Computed values

## tetragonal Ti₂Nb₃N₅ in I4/mmm
LAK results
near-Fermi-level density of states (DOS, window half-width ≈ 0.2 eV): 0.426 states/eV per atom